Simulation summary

RPBE on rescaled r²SCAN geometries predicts that the Ru-F pair (Ru on Al's site and F off-centre on a vacant Al site) in Al (space group Fm-3m) (108-site supercell, 3.42 Å apart, on lattice sites 2.82 Å apart, sharing 1 host neighbour, F beside 3 Al) (remark: the same calculation in r2SCAN missed its lab check on indium's pairs in Cu and Ag; may include binding to the vacancy beside F; may not be converged with the k-mesh) has a binding energy of the complex (positive if association is favoured) of -0.030 eV.